First-principles data

Calculations on the N–N complex (N_O–N_O) in α-Al2O3 (defect charge of 0) with r2SCAN yield a Bader charge of Al (one atom 2.7 Å from the defect's centre) of 2.50 e, a Bader charge of O (one atom 3.0 Å from the defect's centre) of -1.68 e, a Bader charge of O (one atom 3.2 Å from the defect's centre) of -1.68 e, a Bader charge of O (one atom 3.5 Å from the defect's centre) of -1.68 e, a Bader charge of Al (one atom 3.6 Å from the defect's centre) of 2.49 e and a Bader charge of Al (one atom 4.2 Å from the defect's centre) of 2.51 e.